Computed values

LAK on r2SCAN geometries predicts that a Ga atom (neighbours O at 1.84, 1.88, 1.90 and 1.92 Å; nearest metal Ga at 3.02 Å; 6.54 Å from the defect) at an O vacancy (charge +1; the missing O was bonded to 3 Ga; nearest metals Ga at 1.5 Å, Ga at 2.2 Å, Ga at 2.6 Å, Zn at 3.3 Å and Ga at 3.3 Å) in amorphous GaZnO_x (Ga/Zn = 2/1) (remark: not checked against measurements; a learned potential made the glass; the isotropic part lacks core polarization; this form is never the stable one in HSE06) has a ⁶⁹Ga Fermi-contact hyperfine constant of 157 MHz, a ⁶⁹Ga principal hyperfine coupling (smallest in magnitude) of 152 MHz, an intermediate-magnitude principal component of the gallium-69 hyperfine interaction of 152 MHz and a principal ⁶⁹Ga hyperfine coupling constant of largest magnitude of 168 MHz.